Computed values

ordered As₂Se₁.₅S₁.₅ in Cm, No. 8 / G0W0 with spin-orbit coupling / calculated band gap: 1.26 eV; vs experiment: As2Se1.5S1.5 (amorphous): optical gap 2.0 eV
MnGaGe in P4/nmm, No. 129 / r2SCAN / calculated band gap: 0.00 eV
La₃Sc₂Al₃O₁₂ in Ia-3d, No. 230 / HSE06 / calculated band gap: 5.32 eV
Y12AuTa3O28 in P2 / r2SCANh / calculated band gap: 2.59 eV
sodium aluminate in Pnma, No. 62 / HSE06 / calculated band gap: 5.40 eV
Er₃Cu₃Sb₄ in I-43d, No. 220 / HSE06 (remark: 4f levels left out) / calculated band gap: 0.66 eV
Sr₂PBr in R-3m, No. 166 / HSE06 / calculated band gap: 2.23 eV
ZnGa₂SnN₄ in Pmn2₁, No. 31 / HSE06 / calculated band gap: 2.11 eV